Simulation summary

| Crystal | Space group | Functional | Result |
|---|---|---|---|
| tetragonal Ca-Zr-Pd compound Ca<sub>3</sub>ZrPd<sub>4</sub> | P4/mmm | r²SCAN | plasma energy ħω_p 3.92 eV; √⟨v_F²⟩ 5.30 ×10⁵ m/s; bulk resistivity × electron mean free path 18.2 ×10⁻¹⁶ Ω m²; ω<sub>p</sub>,min 2.61 eV; maximum plasma frequency 4.43 eV; best-axis ρλ 14.8 ×10⁻¹⁶ Ω m² |
| tetragonal Ta-Nb-In compound TaNb<sub>2</sub>In | P4/mmm | r²SCAN | plasma energy ħω_p 3.55 eV; √⟨v_F²⟩ 4.22 ×10⁵ m/s; bulk resistivity × electron mean free path 18.1 ×10⁻¹⁶ Ω m²; ω<sub>p</sub>,min 3.13 eV; maximum plasma frequency 4.26 eV; best-axis ρλ 12.4 ×10⁻¹⁶ Ω m² |
| monoclinic Ca-Rh-Sn compound Ca<sub>3</sub>RhSn<sub>3</sub> | C2/m | r²SCAN | plasma energy ħω_p 2.94 eV; √⟨v_F²⟩ 4.48 ×10⁵ m/s; bulk resistivity × electron mean free path 28.7 ×10⁻¹⁶ Ω m²; ω<sub>p</sub>,min 1.61 eV; maximum plasma frequency 4.41 eV; best-axis ρλ 12.9 ×10⁻¹⁶ Ω m² |
| tetragonal Sr-Y-Pt-Sn compound Sr<sub>2</sub>YPt<sub>4</sub>Sn<sub>3</sub> | P-4m2 | r²SCAN | plasma energy ħω_p 3.43 eV; √⟨v_F²⟩ 5.15 ×10⁵ m/s; bulk resistivity × electron mean free path 22.3 ×10⁻¹⁶ Ω m²; ω<sub>p</sub>,min 2.33 eV; maximum plasma frequency 3.87 eV; best-axis ρλ 17.4 ×10⁻¹⁶ Ω m² |
| monoclinic Sc-Ni-Pt compound Sc<sub>4</sub>NiPt<sub>5</sub> | C2/m | r²SCAN | plasma energy ħω_p 3.51 eV; √⟨v_F²⟩ 3.73 ×10⁵ m/s; bulk resistivity × electron mean free path 16.1 ×10⁻¹⁶ Ω m²; ω<sub>p</sub>,min 3.00 eV; maximum plasma frequency 3.95 eV; best-axis ρλ 13.0 ×10⁻¹⁶ Ω m² |
| orthorhombic erbium cobalt carbide (ErCoC<sub>2</sub>) | Amm2 | r²SCAN | plasma energy ħω_p 2.29 eV; √⟨v_F²⟩ 2.55 ×10⁵ m/s; bulk resistivity × electron mean free path 25.9 ×10⁻¹⁶ Ω m²; ω<sub>p</sub>,min 2.07 eV; maximum plasma frequency 2.59 eV; best-axis ρλ 18.9 ×10⁻¹⁶ Ω m² |
| cubic calcium palladium germanide (Ca<sub>5</sub>Pd<sub>6</sub>Ge<sub>6</sub>) | Im-3m | r²SCAN | plasma energy ħω_p 3.93 eV; √⟨v_F²⟩ 6.33 ×10⁵ m/s; bulk resistivity × electron mean free path 21.4 ×10⁻¹⁶ Ω m² |
| trigonal magnesium platinum zinc silicide (MgPt<sub>2</sub>Zn<sub>3</sub>Si<sub>2</sub>) | P3m1 | r²SCAN | plasma energy ħω_p 4.72 eV; √⟨v_F²⟩ 7.68 ×10⁵ m/s; bulk resistivity × electron mean free path 18.8 ×10⁻¹⁶ Ω m²; ω<sub>p</sub>,min 2.67 eV; maximum plasma frequency 5.47 eV; best-axis ρλ 14.5 ×10⁻¹⁶ Ω m² |